DFT results

According to r²SCAN+rVV10, tetragonal (P42/nmc) HfO2 with Sr on 6.25% of the cation sites and compensating vacancies on 3.12% of the O sites (clamped to the polar phase's (111) plane at 0% biaxial strain, in its own lowest orientation, one quasi-random Hf30Sr2O62 cell) (remark: the tetragonal cell is distorted, and is tetragonal only on average) has a mean Born effective charge of Sr of 2.59 e, a mean Born effective charge of Hf of 5.19 e and a mean Born effective charge of O of -2.60 e. According to r²SCAN+rVV10//rev-vdW-DF2, O₂ dissociation (O₂* → 2 O*) on Ru(0001) with 2.5 preadsorbed acac ligands per nm² (1.59 nm² cell, acac: acetylacetonate) (remark: the same calculation in rev-vdW-DF2 missed its lab check on clean surfaces' barriers; the barrier may be far too high, as the top wasn't joined to the reactant; no saddle, as the path falls straight to the products) has an energy of the proposed path's top above the separately adsorbed products of 3.77 eV. According to r²SCAN+rVV10, the etch step (*Si)GeCl3 → *SiCl + GeCl2(g) (GeCl2 leaving) on hydrogen-terminated silicon (111) with one Si-H bond per top-layer atom (simulation box with 1.15 nm² in-plane area) (remark: this method missed its lab check on desorption) has a reaction energy (to the separated products) of 0.79 eV and a desorption energy of the gaseous product of 0.35 eV. At the PBEsol ΔSCF on r²SCAN+rVV10 geometries level, a surface O atom (bonded to Ti, and to Ti of the adsorbate; accepting an H bond from O; 0.3 Å below the adsorbate-free surface's top heavy atom) beside the adsorbed product of the step O-H* + O-Ti(NMe2)3* → (O)2Ti(NMe2)2* + HNMe2 (earlier: Ti(NMe2)4 binds at O-H and loses NMe2 as HNMe2) on OH-terminated anatase TiO₂(001) (4.7 terminal OH nm⁻²) (at a coverage of 0.78/nm²) (remark: its lab check passed, but had no case like this; the real surface's full reconstruction is left out; the product may have lower forms) shows a core-level O 1s binding energy (from the vacuum level of the adsorbate-free surface, calibrated to one measured line) of 535.91 eV and a core-level O 1s binding-energy shift (relative to the substrate's own line) of 0.23 eV.